Computed values

crystal  space group  method  remark  result
ordered TiNiGe0.25Si0.75  Pm  DFT-PBEsol  -  shortest distance from Ti to its first shell of neighbours 2.560 Å; longest distance from Ti to its first shell of neighbours 3.237 Å
Sb2O2Se  Immm  DFT-HSE06  doubtful  calculated band gap 0.24 eV